Simulation summary

With GGA-PBEsol, we obtain for PdCrO$_4$ (palladium chromium oxide) (Cmmm, orthorhombic) (spins 120° spiral) a DOS within ~0.4 eV of E$_F$ of 0.424 states/eV per atom, a maximum site-projected spin moment of 1.474 Bohr magnetons and an energy relative to the ferromagnetically initialized state of 2.710 meV per Cr atom.
Calculations on AlN$_4$P$_4$Sb$_7$ (P3m1, trigonal) (on the lattice of In7AlN4P4) with TASK yield a DOS within ~0.4 eV of E$_F$ of 0.295 states/eV per atom.